DFT results

α-quartz SiO2(0001) with a geminal silanol density of 9.7 nm⁻², band of the torsion of OH bonded to Si (one mode per cell) at the reacting site after the step O-H* + SiMe3(NMe2) → O-SiMe3* + HNMe2, A_cell = 1.4 nm² by r2SCAN+rVV10 (remark: not checked against measurements; the product may have lower forms; less sure, as it couples to atoms that were held) -> per-cell infrared absorption intensity for light polarized normal to the surface 15 km/mol